Task: estimate the PBEsol result for Ge3LaRu (space group #107) (r2SCAN-optimized geometry).
Answer: areal ballistic conductance for transport normal to the (001) plane 0.501 ×10¹⁵ S/m², areal ballistic conductance for transport normal to the (100) plane 0.342 ×10¹⁵ S/m², areal ballistic conductance for transport normal to the (110) plane 0.336 ×10¹⁵ S/m², areal ballistic conductance for transport normal to the (101) plane 0.381 ×10¹⁵ S/m² and areal ballistic conductance for transport normal to the (111) plane 0.359 ×10¹⁵ S/m²

Q: What does r2SCAN + spin-orbit coupling give for B20 AlPt (space group #198) (r2SCAN-optimized geometry)?
A: The areal ballistic conductance for transport normal to the (001) plane is 0.188 ×10¹⁵ S/m², the areal ballistic conductance for transport normal to the (110) plane is 0.190 ×10¹⁵ S/m² and the areal ballistic conductance for transport normal to the (111) plane is 0.194 ×10¹⁵ S/m².

Task: estimate the LAK result for delta-Ga (r2SCAN-optimized geometry).
Answer: areal ballistic conductance for transport normal to the (0001) plane 0.715 ×10¹⁵ S/m², areal ballistic conductance for transport normal to the (10-10) plane 0.626 ×10¹⁵ S/m², areal ballistic conductance for transport normal to the (11-20) plane 0.621 ×10¹⁵ S/m² and areal ballistic conductance for transport normal to the (10-11) plane 0.627 ×10¹⁵ S/m²

Task: estimate the LAK result for AlCu2Ti (space group #225) (r2SCAN-optimized geometry).
Answer: areal ballistic conductance for transport normal to the (001) plane 0.599 ×10¹⁵ S/m², areal ballistic conductance for transport normal to the (110) plane 0.643 ×10¹⁵ S/m² and areal ballistic conductance for transport normal to the (111) plane 0.688 ×10¹⁵ S/m²